Simulation summary

Task: estimate the r2SCAN with half a core hole result for an O atom (neighbours Ga at 1.90 Å (which has 4 O), Ga at 1.92 Å (4 O), In at 2.08 Å (4 O); 2.44 Å from the defect) at an O vacancy (charge 0; the missing O was bonded to 3 Ga; nearest metals Ga at 1.4 Å, Ga at 1.7 Å, Ga at 2.0 Å, Ga at 3.3 Å and Ga at 3.7 Å) in a-InGaZnO (In:Ga:Zn = 1:4:1) (spectrum broadened by 1 eV, photon energies calibrated using the experimental ZnO peak) (remark: such values missed their lab check; a learned potential made the glass; includes a lasting rearrangement of the glass).
Answer: O K-edge onset energy (σ = 0.25 Mb) 532.32 eV, O K-edge absorption centroid position in the 528–548 eV window 538.80 eV, O K-edge NEXAFS peak position (1st of 3) 534.0 eV, energy of the 2nd of 3 maxima in the oxygen K-edge X-ray absorption spectrum 537.4 eV and hν at O K-edge XAS peak 3 of 3 544.1 eV

Task: estimate the HSE06 result for a Ga–Si defect pair (Ga(Al)–Si(Al)) in corundum (aluminum(III) oxide) (lowest-energy configuration for each charge state) (remark: its two charges lie on unlike sites or axes; not checked against measurements).
Answer: (+/-) thermodynamic transition level above the valence band edge 7.01 eV, pressure coefficient of ε(+1/-1) − E_V 35 meV/GPa and shift per unit pressure of the (+1/-1) trap depth measured from the conduction band edge, E_C − E_T 17 meV/GPa

Q: What does optB86b-vdW on r2SCAN geometries give for Ga migration by the vacancy mechanism in Ni2Si [Pnma] (on Ni's site, paired with a vacancy of Ni, axes b < a < c, rich limits set by the pure elements or spontaneous vacancies, ignoring other compounds) (remark: the same calculation in r2SCAN missed its lab check; diffusion in real samples may be far faster)?
A: The E_a for diffusion, equilibrium c_v, Ni-rich is 2.09 eV and the E_a for diffusion, equilibrium c_v, Si-rich is 1.28 eV.

Q: What does TASK give for a near-interface H-decorated B_C defect in the polar-face SiO₂/4H-SiC stack (6.4 Å deep in 4H-SiC, interface 1, Si-face (0001) 4H-SiC/SiO₂) (remark: one site in one model; shallow levels aren't counted; the passivant doesn't stay bonded at the defect)?
A: The lowest-formation-energy charge state with the Fermi level at the valence band edge of 4H-SiC is 0.00 e and the defect charge state with the Fermi level at the conduction band edge of 4H-SiC is -2 e.